First-principles data

## amorphous Al2O3/amorphous SiO2 heterostructure, Al atom (bonded to 1 H at 1.61 Å and 3 O at 1.72 to 1.83 Å; bonded to the added H; 2.4 Å into the amorphous Al2O3 from the interface) at an O vacancy with added 2 H (charge 0; 0.8 Å into the amorphous Al2O3 from the interface) in a stack
HSE06 ΔSCF results
remark: atoms' shifts narrowly missed their lab check; one small model of the interface; the frozen core made Al's shifts 12% off in test molecules
core-level Al 2p binding-energy shift (relative to the same atom without the defect): 0.53 eV